Calculated properties

Q: What does r2SCAN+rVV10 give for bismuth antimonide (BiSb2) [Cm]?
A: The formation energy from the elements is 0.0 eV/atom.